Calculations on the reaction Ru(Me-amd)2* + O* → Ru(CH3NC(CH3)NCH2)(Me-amd)* + OH* on Ru(10-11) (Me-amd: N,N'-dimethylacetamidinate) with harmonic transition-state theory on r²SCAN+rVV10//rev-vdW-DF2 (remark: the same calculation in rev-vdW-DF2 missed its lab check on barriers) yield a log10 of the forward rate constant in s⁻¹ (200 °C, per site at unit coverages) of 0.7, a log10 of the forward rate constant in s⁻¹ (300 °C, per site at unit coverages) of 2.8, a log10 of the forward rate constant in s⁻¹ (400 °C, per site at unit coverages) of 4.3 and a log10 of the backward rate constant in s⁻¹ (300 °C, per site at unit coverages) of 3.6.

Calculations on interstitial B in monoclinic HfO2 [P21/c] (net spin 1 μB at charge -2 and 0 μB at charge -3, in a metastable form at charge -2) with HSE06 + one-dimensional multiphonon theory (remark: one charge is never the lowest (negative U); depends on where the coupling is taken; such values missed their lab check badly, and real capture can be far faster) yield a direct multiphonon capture cross-section at 300 K (electron capture at charge -2) of 3.4e-19 cm², a direct multiphonon capture cross-section at 150 K (electron capture at charge -2) of 2e-20 cm², a direct multiphonon capture cross-section at 450 K (electron capture at charge -2) of 1.3e-18 cm², a direct multiphonon capture coefficient at 300 K (electron capture at charge -2) of 3.2e-12 cm³/s and an activation energy of the capture cross-section near 300 K (electron capture at charge -2) of 0.09 eV.

Calculations on a Ga self-interstitial in indium gallium zinc oxide [P2/m, monoclinic] (Ga and Zn ordered in rows, charge +1, on the In site with 6 O at 2.15 to 2.21 Å, atom: In with 4 O at 2.10 to 2.17 Å, 3 Ga at 2.39 to 2.96 Å and 1 Zn at 2.94 Å, part of the defect) with DFT-r2SCAN (remark: metastable, as the same atoms form a lower defect) yield a Bader charge of In (ground state) of 1.29 e.

Calculations on an N atom (in H6NSi2; bonded to 2 Si, and to Si of the surface) of reacted trisilylamine (split into H6NSi2 (on Si) and SiH3 (on O)) on dehydrated amorphous SiO2 surface exposing strained silicon atoms and bearing 1.4 free OH groups per square nanometer (adsorbed at an areal density of 0.69/nm²) with PBEsol ΔSCF on r²SCAN+rVV10 geometries (remark: its lab check passed, but had no case like this; one small patch, and a learned potential made the glass; the surface is metastable, as it has a lower form; other products may be lower) yield a core-level N 1s binding energy (from the vacuum level of the adsorbate-free surface, calibrated to one measured line) of 403.69 eV.

Calculations on a surface Si atom (bonded to F and 2 Si, and to F of the adsorbate; 1.4 Å below the adsorbate-free surface's top heavy atom; one of 2 alike) beside reacted XeF2 (split into Xe (with no bond to the surface) and 2 × F (on Si)) on F-terminated Si(100)-(2×1) (one F per dimer atom) (adsorbed at an areal density of 0.85/nm²) with r²SCAN+rVV10 (remark: other products may be lower) yield a bond length Si-F of 1.60 Å, a bond length Si-Si of 2.35 Å and a bond length Si-F (to the adsorbate) of 1.58 Å.

With r²SCAN+rVV10//rev-vdW-DF2, we obtain for CHCHCHCHCH(ads) → CHCHCCHCH(ads) + H(ads) on the Mo(110) surface (remark: not checked against measurements) a reaction energy (each species adsorbed separately) of -0.53 eV.